Computed values

Crystal, Space group, System, Theory, Remark, Result, measured
hexagonal SSeSnZn, "P-6m2, no. 187", -, rev-vdW-DF2, -, hole effective mass mh* harmonically averaged over directions 1.047 m0, -
rhombohedral AlCuO6Ti2, "R3, no. 146", -2.25% isotropic strain within the (0001) plane, rev-vdW-DF2, doubtful, hole effective mass mh* harmonically averaged over directions 3.626 m0, -
S2Sn, -, isolated sheet, DFT-r2SCAN, -, hole effective mass mh* harmonically averaged over directions 0.463 m0, -
tetragonal Se3W, "P4/ncc, no. 130", -, revTPSS, -, hole effective mass mh* harmonically averaged over directions 1.128 m0, -
monoclinic MoS2Se2W, "Pm, no. 6", -1% isotropic strain within the (001) plane, GFN1-xTB (tight binding), -, hole effective mass mh* harmonically averaged over directions 0.732 m0; strain energy per atom 2.218 meV/atom; average in-plane stress (σxx + σyy)/2 (tensile > 0) -1.986 GPa, -
rhombohedral GaN2Sc, "R-3m, no. 166", -, DFT-PBEsol, -, hole effective mass mh* harmonically averaged over directions 0.644 m0, -
cubic double perovskite O6Sr2WZn, -, under an applied pressure of 2 GPa, DFT-r2SCAN, doubtful, hole effective mass mh* harmonically averaged over directions 0.692 m0, -
orthorhombic BrSe, "Aea2, no. 41", +0.8% isotropic strain within the (010) plane, rev-vdW-DF2, doubtful, hole effective mass mh* harmonically averaged over directions 1.476 m0, -
rhombohedral Al3O8ScZn2, "R-3m, no. 166", -, DFT-PBEsol, -, hole effective mass mh* harmonically averaged over directions 1.318 m0; Voigt–Reuss–Hill shear modulus 94.01 GPa; isotropic Young's modulus in the Voigt–Reuss–Hill (VRH) scheme 241.5 GPa; stiffness matrix element C11 320.2 GPa; stiffness matrix element C12 115.2 GPa, -
2H-CSi, -, +1.6% isotropic strain within the (10-10) plane, DFT-PBEsol, -, hole effective mass mh* harmonically averaged over directions 0.656 m0; strain energy per atom 8.177 meV/atom; average in-plane stress (σxx + σyy)/2 (tensile > 0) 8.390 GPa, unstrained CSi (phase not stated): hole mass 1 m_e
trigonal AlGa2InO6, "P-3m1, no. 164", -, DFT-PBEsol, doubtful, hole effective mass mh* harmonically averaged over directions 1.821 m0, -
WMo3S4Se4, Pm, -, rev-vdW-DF2, -, hole effective mass mh* harmonically averaged over directions 0.924 m0, -
orthorhombic Cu3S2Se2V, "Cmm2, no. 35", -1.2% isotropic strain within the (010) plane, DFT-r2SCAN, -, hole effective mass mh* harmonically averaged over directions 0.617 m0; strain energy per atom 1.827 meV/atom; average in-plane stress (σxx + σyy)/2 (tensile > 0) -1.045 GPa, -
trigonal CdS6Zn5, "P3m1, no. 156", under an applied pressure of 1.5 GPa, GLLB-SC, -, hole effective mass mh* harmonically averaged over directions 0.656 m0, -
cubic C5Ge3, "P-43m, no. 215", -, DFT-PBE, -, hole effective mass mh* harmonically averaged over directions 0.512 m0; Voigt–Reuss–Hill shear modulus 169.8 GPa; isotropic Young's modulus in the Voigt–Reuss–Hill (VRH) scheme 400.0 GPa; stiffness matrix element C11 381.0 GPa; stiffness matrix element C12 120.1 GPa, -
orthorhombic Mg3S5Zn2, "Immm, no. 71", uniaxial [010] strain of -3%, DFT-PBEsol, doubtful, hole effective mass mh* harmonically averaged over directions 0.674 m0, -